Computed values

compound, space group, case, method, workfunction [eV]
diniobium carbide, Fd-3m, (100) face, r2SCAN, 3.92
Ca2Pt7GaP3, I-4m2, (114) face, r2SCAN, 4.60
molybdenum triboride, R-3m, (20-25) face, PBEsol, 4.92
Sr2Rh3Zn, R-3m, (01-12) face, r2SCAN, 2.98
Ca3Cu4, Cmcm, (011) face, r2SCAN, 2.77
GdCuSb2, P4/nmm, (103) surface, r2SCAN, 4.23
Hf6CO2, P-31m, (10-10) face, r2SCAN, 3.23
MgAg7Zn4, P-1, (-121) surface, r2SCAN, 4.47
ScTiN2, R-3m, (10-14) face, r2SCAN+rVV10, 2.50
YPd, Cmcm, (101) surface, r2SCAN, 3.30
Mn6AlSi, C2/m, (112) face, r2SCAN, 4.40
GeAsTe2, P4/mmm, (111) face, r2SCAN+rVV10, 4.58
Hf4CuSi4, C2/m, (112) face, r2SCAN, 4.24
Pu2Al3Si4, Cmce, (131) face, r2SCAN, 4.13
HfRh, Pm-3m, (221) face, r2SCAN, 3.67
Mn2Ir, Cmmm, (111) face, r2SCAN, 4.25